Calculated properties

ordered Si$_{0.5}$Ge$_{0.5}$ (Pmma, #51) (-1.2% (100) biaxial strain) was studied in PBEsol, where its unit-cell edge length a equals 3.951 Å, its unit-cell parameter b equals 3.888 Å, its unit-cell parameter c equals 5.485 Å, its crystallographic density D$_x$ equals 3.970 g/cm^3, its mean nearest-neighbour distance equals 2.375 Å and its min. Ge–1NN distance equals 2.386 Å.

ordered Zn$_{0.5}$Cd$_{0.5}$Al$_2$O$_4$ (F$\bar{4}$3m, #216) was studied in PBEsol, where its unit-cell edge length a equals 8.256 Å, its crystallographic density D$_x$ equals 4.884 g/cm^3 and its mean nearest-neighbour distance equals 1.940 Å.

HfZr$_2$Nb$_2$O$_{10}$ (R$\bar{3}$m, #166) was studied in PBE, where its unit-cell edge length a equals 3.577 Å, its unit-cell parameter c equals 43.96 Å, its crystallographic density D$_x$ equals 7.229 g/cm^3, its mean nearest-neighbour distance equals 2.179 Å, its min. O–1NN distance equals 2.161 Å and its distance from oxygen to the furthest atom in its first coordination sphere equals 2.540 Å.

Experimentally, unstrained Si3N4 (P63/m) has a density of 3.2 g/cm³ (ceramic, hot-pressed, >95% Si3N4). Experimentally, unstrained Si3N4 (β, P63/m) has a = 7.59, c = 2.92 Å (powder, X-ray and electron diffraction). beta-Si$_3$N$_4$ (-2% (0001) biaxial strain) was studied in PBEsol, where its unit-cell edge length a equals 7.474 Å, its unit-cell parameter c equals 2.939 Å, its crystallographic density D$_x$ equals 3.276 g/cm^3, its mean nearest-neighbour distance equals 1.714 Å, its min. Si–1NN distance equals 1.709 Å and its distance from silicon to the furthest atom in its first coordination sphere equals 1.731 Å.

An isolated sheet of PbI$_2$ was studied in PBEsol, where its unit-cell edge length a equals 4.538 Å, its mean nearest-neighbour distance equals 3.214 Å and its z$_{max}$ − z$_{min}$ of the atomic positions equals 3.724 Å.

Cu6AlGa (Pmm2) (at 5 GPa) was studied in PBEsol, where its unit-cell edge length a equals 4.143 Å, its unit-cell parameter b equals 5.100 Å, its unit-cell parameter c equals 4.410 Å, its crystallographic density D$_x$ equals 8.517 g/cm^3, its mean nearest-neighbour distance equals 2.535 Å and its min. Cu–1NN distance equals 2.533 Å.

Experimentally, unstrained NiFe (tetrataenite, P4/mmm) has a density of 8.28 g/cm³. NiFe (C2/m, #12) (uniaxially strained by +1.6% along [001]) was studied in PBE, where its unit-cell edge length a equals 8.298 Å, its unit-cell parameter b equals 2.505 Å, its unit-cell parameter c equals 4.463 Å, its crystallographic density D$_x$ equals 8.323 g/cm^3, its mean nearest-neighbour distance equals 2.456 Å and its min. Ni–1NN distance equals 2.456 Å.

Within PBEsol, CuZnO$_2$ (R3m, #160) is found to have a unit-cell edge length a of 3.188 Å, a unit-cell parameter c of 15.67 Å, a crystallographic density D$_x$ of 5.814 g/cm^3, a mean nearest-neighbour distance of 1.938 Å and a smallest separation between any copper atom and another atom of 1.931 Å.

Within PBEsol, GaBAsSb (R3m, #160) (at 1 GPa) is found to have a unit-cell edge length a of 3.284 Å, a unit-cell parameter c of 24.58 Å, a crystallographic density D$_x$ of 6.016 g/cm^3, a mean nearest-neighbour distance of 2.244 Å and a mean distance between the Ga site and its first-shell neighbors of 2.627 Å.

As measured, unstrained Sn3N4 (γ, spinel, Fd-3m) has a density of 7.42 g/cm³. Within PBE, beta-Sn$_3$N$_4$ (P6$_3$/m, #176) (uniaxially strained by +3% along [0001]) is found to have a unit-cell edge length a of 8.867 Å, a unit-cell parameter c of 3.575 Å, a crystallographic density D$_x$ of 5.622 g/cm^3, a mean nearest-neighbour distance of 2.060 Å, a min. N–1NN distance of 2.047 Å and a distance from nitrogen to the furthest atom in its first coordination sphere of 2.079 Å.

Experiment gives unstrained SiC (2H wurtzite, P63mc) a density of 3.2 g/cm³ (single crystal, X-ray density, X-ray diffraction). Experiment gives unstrained SiC (α, wurtzite, P63mc) a = 3.081, c = 5.039 Å. Within PBEsol, 2H-SiC (P63mc) (-2% biaxial strain in the (11-20) plane) is found to have a unit-cell edge length a of 3.041 Å, a unit-cell parameter c of 4.956 Å, a crystallographic density D$_x$ of 3.308 g/cm^3, a mean nearest-neighbour distance of 1.861 Å, a min. Si–1NN distance of 1.861 Å and a distance from silicon to the furthest atom in its first coordination sphere of 1.874 Å.

In$_3$AuSn (Cm, #8) was studied in PBE, where its unit-cell edge length a equals 6.640 Å, its unit-cell parameter b equals 3.715 Å, its unit-cell parameter c equals 10.95 Å, its crystallographic density D$_x$ equals 8.307 g/cm^3, its mean nearest-neighbour distance equals 2.970 Å and its lattice parameter β (conventional cell) equals 102.3 deg.

Gd$_2$Ti$_6$Fe$_8$Ge$_3$ (R$\bar{3}$m, #166) was studied in PBE+U, where its unit-cell edge length a equals 9.201 Å and its unit-cell parameter c equals 11.86 Å.

Within PBE+D3(BJ), ordered MoS$_{0.5}$SeTe$_{0.5}$ (P3m1, #156) (-1.5% (0001) biaxial strain) is found to have a unit-cell edge length a of 3.249 Å, a unit-cell parameter c of 12.86 Å, a crystallographic density D$_x$ of 7.196 g/cm^3, a mean nearest-neighbour distance of 2.512 Å, a min. S–1NN distance of 2.401 Å and a distance from sulfur to the furthest atom in its first coordination sphere of 2.401 Å.

LiAgTa$_2$O$_6$ (R3, #146) (-1.5% (0001) biaxial strain) was studied in PBEsol, where its unit-cell edge length a equals 5.264 Å, its unit-cell parameter c equals 14.03 Å, its crystallographic density D$_x$ equals 8.476 g/cm^3, its mean nearest-neighbour distance equals 1.986 Å, its min. Ta–1NN distance equals 1.937 Å and its distance from tantalum to the furthest atom in its first coordination sphere equals 2.044 Å.

SnGe3Si12 (Cm) was studied in PBEsol, where its unit-cell edge length a equals 17.06 Å, its unit-cell parameter b equals 3.921 Å, its unit-cell parameter c equals 12.99 Å, its crystallographic density D$_x$ equals 3.287 g/cm^3, its mean nearest-neighbour distance equals 2.372 Å and its lattice parameter β (conventional cell) equals 128.5 deg.